Computed values

r²SCAN on HSE06 geometries gives a defect pair of a Li-on-Al substitution and a N vacancy in wurtzite AlN (charge 0, spin 1/2, about Cs symmetry, nucleus: Al with 4 N at 1.86 to 1.91 Å, 3.0 Å from the atom with the most spin, mean of 2 alike) a quadrupole coupling eQVzz/h of ²⁷Al of -3.23 MHz and a net spin on the atom (in its Voronoi cell) of 0.005 electrons.

DD-PBE0 on HSE06 geometries gives a defect pair of a N-on-O substitution and an Al vacancy in theta-Al2O3 (charge -3, spin 1/2, on the Al site with 4 O at a mean 1.77 Å and the O site with 3 Al at a mean 1.83 Å, about Cs symmetry, nucleus: Al with 6 O at 1.80 to 2.08 Å, part of the defect, 6.52 Å from the atom with the most spin) a quadrupole coupling eQVzz/h of ²⁷Al of -12.4 MHz and a net spin on the atom (in its Voronoi cell) of 0.000 electrons.